DFT results

Crystal & Symmetry & Functional & ΔE_f [eV per atom] \\
\hline
zircon-type YCrO4 & - & DFT (r2SCAN) & -2.83 \\
MgMo3S4 & P-1 & r²SCAN+rVV10 & -0.99 \\
MgCd3Se4 & I-42m & DFT (r2SCAN) & -0.94 \\
CaRhIn & Pnma & DFT (r2SCAN) & -0.61 \\
YPd2O4 & I41/a & DFT (r2SCAN) & -1.81 \\
Mg3Ga4O9 & P-1 & hybrid DFT (HSE06) & -2.19 \\
Zn2GeSiP4 & I-4 & DFT (r2SCAN) & -0.35 \\
PbHo5Te4 & I4/m & r²SCAN+rVV10 & -1.40 \\
pyrochlore La2Hf2O7 & - & DFT (r2SCAN) & -3.85 \\
SiSe & Pnma & optB86b-vdW & -0.15 \\
K2AlF5 & P4/mmm & DFT (r2SCAN) & -3.54 \\
CuNbO3 & C2/m & DFT (r2SCAN) & -2.14 \\
ScNi4Sn & F-43m & DFT (r2SCAN) & -0.38 \\
ErZnAsO & P4/nmm & r²SCAN+rVV10 & -2.10 \\
Cu4AgSn & F-43m & DFT (r2SCAN) & 0.05 \\
La3Ta2N6 & I4/mmm & DFT (r2SCAN) & -1.65 \\